[rev-vdW-DF2] H* on Mo(110) with 11.4 pre-adsorbed O* per nm², lateral cell area: 1.75 nm² (remark: the layer has a lower arrangement that the search missed): minimum adsorbate–surface H–Mo distance = 1.89 Å
[rev-vdW-DF2] atomic H adsorbed on Si-terminated tetragonal MoSi2(112) precovered with 8.1 Cl per nm², 1.24 nm² cell (remark: the surface itself rearranges; the layer has a lower arrangement that the search missed; may include a further rebuilding of the surface): minimum adsorbate–surface H–Mo distance = 1.76 Å, minimum adsorbate–surface H–Si distance = 1.81 Å